Simulation summary

The reaction Mg-O + H2 → Mg-H + H-O of one molecule with one Mg-O bond in amorphous MgSiO3 (at one 1.99 Å bond picked as typical, with the attacked Mg bonded to 5 O, and the leaving O to 1 Si and 2 Mg at angles of 121° and 145° to the bond, in the product) was studied in r2SCAN+rVV10 (remark: a learned potential made the glass; other bonds change too; the attacked bond doesn't fully break), where its internuclear distance r between the attacked magnesium and the leaving oxygen equals 2.02 Å, its d(Mg–H) between the attacked atom and the attacking atom from the molecule equals 1.99 Å, its H···H distance (attacking atom of the molecule to transferred atom) equals 3.31 Å and its distance between the leaving O and the transferred H equals 1.01 Å.